DFT results

Cs₃Rb₃Bi₂ (space group P3m1), +0.8% biaxial strain parallel to (0001) by HSE06 => volume 56.4 Å³ per atom